Formula; Symmetry; Functional; Mean Bader effective charge QB of Pd [e]; Mean Bader effective charge QB of Rh [e]; Mean Bader effective charge QB of Te [e]
PdRh5Te8; F-43m; r²SCAN; -0.23; -0.21; 0.16